Simulation summary

Formula; Space group; Case; Theory; Remark; Result
Zr3PtPd2Al3; P-62m, no. 189; (10-10) surface, d_slab = 17.9 Å; DFT-LDA; -; work function 3.89 eV
Si4GeCSn2; Pm; -; PET-OMat-S (machine-learned potential); -; "Voigt–Reuss–Hill shear modulus 34.76 GPa; VRH-averaged elastic modulus E 90.20 GPa; ω_max(Γ) of the simulation cell 570.6 cm^-1; Hill-averaged Poisson ratio 0.297; Vickers hardness HV from an empirical formula 5.249 GPa; polycrystalline longitudinal sound velocity 5.346 km/s"
HfTiSe3Te; P3m1, no. 156; Sb replacing Te (Sb_Te), 1 out of 4; r²SCAN+D3(BJ); -; ΔE_sub 1.35 eV
Mn4AlFeCo2C8; C2, no. 5; -; GGA-PBEsol; doubtful; max. atomic spin moment ms 0.050 μB
Sc2S3; C2/c; neutral Sc vacancy (site 2 of 2), 30-atom cell, Sc-rich; WC; doubtful: it includes the strain energy of another functional's geometry; defect formation enthalpy ΔHf 8.54 eV
IrZn8; -; thin film exposing the (100) face, ≈8-Å-thick layer, film plane {110} in the underlying cubic frame, outermost Zn exchanged for Ag; HSE; -; computed electronic band gap 0.00 eV
Ti3Ir; Immm, no. 71; (010) surface, d_slab = 4.4 Å; DFT-LDA; -; work function 3.82 eV
Pt5SnSb; P4/mmm, no. 123; Si replacing Sb (Si_Sb), 1 out of 4; PET-OMat-S (machine-learned potential); -; ΔE_sub -0.88 eV
Y5ScN6; C2/m; (010) surface, 5.1 Å film; r²SCAN; -; "average nearest-neighbour interatomic distance 2.310 angstrom; height difference between the highest and lowest nuclei in the film 3.234 angstrom; shortest nearest-neighbor distance 2.252 angstrom"
Rh2AgGa2; P4/mbm, no. 127; (100) surface, d_slab = 3.5 Å; GGA-PBEsol; -; surface formation energy 1.73 J m⁻²
Ti4CuBi2; I4/mcm, no. 140; (101) surface, d_slab = 8.7 Å; HISS; -; work function 3.78 eV
MnZnFe4O8; F-43m; -; optPBE-vdW; -; "DOS near EF (about ±0.4 eV) 0.682 states/eV per atom; near-EF spin polarization -81.30 %; max. atomic spin moment ms 3.987 μB"
PbCd2ZnSe4; Cm, no. 8; (010) surface, d_slab = 8.5 Å; N12; -; valence band maximum below the vacuum level 4.98 eV
K3AgAu2As2; C2/m, no. 12; -; r²SCAN; -; heat of formation -0.55 eV/atom
La9In3N2; P-3m1, no. 164; -; r²SCAN; -; "a-axis length 7.278 angstrom; unit-cell parameter c 8.921 angstrom"
MgAu2AgAl2; P-3m1; (10-10) surface, 15.5 Å film; N12; -; DOS near EF (about ±0.2 eV) 0.351 states/eV per atom